Simulation summary

Pb2Si2CGe3 (Cmm2) by r2SCAN meta-GGA => density of states within about 0.2 eV of the Fermi level 0.344 states/eV per atom
NiRu6Al (P4/mmm), on the lattice of NiCu6Al by r²SCAN+rVV10 => density of states within about 0.2 eV of the Fermi level 1.027 states/eV per atom
ordered CaHf₀.₅Ti₁.₅Ir₂ (No. 21) by OFR2 => density of states within about 0.2 eV of the Fermi level 0.778 states/eV per atom
TaCoAl₅ (No. 123) by BEEF-vdW => density of states within about 0.2 eV of the Fermi level 0.493 states/eV per atom
MgTaBi (P4/nmm) by SG4 => density of states within about 0.2 eV of the Fermi level 0.779 states/eV per atom
Ba2Ni4Zn3Ga (P-4m2), on the lattice of Ba2Au4Zn3Ga by GGA-PBEsol => density of states within about 0.2 eV of the Fermi level 0.593 states/eV per atom
Eu2GeN2O2 (P-3m1) by TM => density of states within about 0.2 eV of the Fermi level 1.148 states/eV per atom, spin polarisation near the Fermi level 100 %, largest spin moment on one atom 5.931 μB
LaNiAs (No. 194), on the lattice of LaNiSb by GGA-PBEsol => density of states within about 0.2 eV of the Fermi level 0.391 states/eV per atom, largest spin moment on one atom 0.000 μB
FeNiAl₂ (No. 123) by HSE06 hybrid DFT => density of states within about 0.2 eV of the Fermi level 0.228 states/eV per atom, mean Fermi velocity 6.737 10⁵ m/s
Sc2BC2 (I4/mmm), +1.5% biaxial strain in the (001) plane by DFT-LDA => density of states within about 0.2 eV of the Fermi level 0.373 states/eV per atom, energy relative to the unstrained cell 6.209 meV/atom, mean in-plane stress, positive in tension 5.655 GPa
TaMoMn (No. 74) by GGA-PBEsol => density of states within about 0.2 eV of the Fermi level 1.127 states/eV per atom, spin polarisation near the Fermi level 10.49 %, largest spin moment on one atom 1.154 μB
PbGe₃ (No. 115) by GGA-PBEsol => density of states within about 0.2 eV of the Fermi level 0.119 states/eV per atom, shear modulus (Hill average) 28.44 GPa, Young's modulus (Hill average) 72.19 GPa, elastic constant C11 93.29 GPa, elastic constant C12 24.67 GPa, elastic constant C13 38.58 GPa
ordered Ba₀.₅Sr₀.₅RhO₃ (No. 156), +2.4% biaxial strain in the (0001) plane by r2SCAN meta-GGA => density of states within about 0.2 eV of the Fermi level 0.584 states/eV per atom, energy relative to the unstrained cell 7.249 meV/atom, mean in-plane stress, positive in tension 3.507 GPa
MnP-type tungsten phosphide (No. 62), +1.5% uniaxial strain along [010] by r2SCAN meta-GGA => density of states within about 0.2 eV of the Fermi level 0.376 states/eV per atom, energy relative to the unstrained cell 2.616 meV/atom, uniaxial stress, positive in tension 3.806 GPa
Sr2IrPtGa4 (Amm2), +1.5% biaxial strain in the (001) plane, other dimensions held by MS-PBEl => density of states within about 0.2 eV of the Fermi level 0.419 states/eV per atom
ZrPt6Ag (P4/mmm), -1.2% biaxial strain in the (001) plane by GGA-PBEsol => density of states within about 0.2 eV of the Fermi level 0.811 states/eV per atom, energy relative to the unstrained cell 4.026 meV/atom, mean in-plane stress, positive in tension -3.657 GPa
Cu₄SnSb (No. 99) by DFT-LDA => density of states within about 0.2 eV of the Fermi level 0.278 states/eV per atom
1T-Nb2CS2 (P-3m1) by BEEF-vdW => density of states within about 0.2 eV of the Fermi level 0.308 states/eV per atom
Zr₂TiGe (No. 63) by r2SCAN meta-GGA => density of states within about 0.2 eV of the Fermi level 0.784 states/eV per atom
MnIn₂ (No. 123) by DFT-LDA => density of states within about 0.2 eV of the Fermi level 0.880 states/eV per atom, mean Fermi velocity 3.392 10⁵ m/s, spin polarisation near the Fermi level -27.64 %, largest spin moment on one atom 2.812 μB
Ta₄RuFe₃ (No. 123) by mBEEF => density of states within about 0.2 eV of the Fermi level 0.601 states/eV per atom, spin polarisation near the Fermi level 48.62 %, largest spin moment on one atom 1.830 μB
Ba₂Au₃Pb₄As (No. 115), on the lattice of Ba2Au3Sn4As by r²SCAN+SOC => density of states within about 0.2 eV of the Fermi level 0.389 states/eV per atom
Hf4Ti2SiGe3 (Amm2), -1.2% uniaxial strain along [100] by GGA-PBEsol => density of states within about 0.2 eV of the Fermi level 0.845 states/eV per atom, energy relative to the unstrained cell 1.257 meV/atom, uniaxial stress, positive in tension -1.919 GPa
Fe2CoAlC (P4/mmm) by DFT-LDA => density of states within about 0.2 eV of the Fermi level 0.953 states/eV per atom, spin polarisation near the Fermi level -10.55 %, largest spin moment on one atom 0.241 μB